When Li2TiF6 in P-31m, no. 162 is calculated with r²SCAN, the ε(0) is 10.0.

We ran PBEsol+U+D3(BJ) on Zn2BiSbO6 in R-3, no. 148 and found that its ε(0) is 44.8.

We ran PBEsol on Al3PAs2 in Cmc21, no. 36 and found that its ε(0) is 11.3.

When K4H2O2BrCl in Pm is calculated with r²SCAN, the ε(0) is 5.9.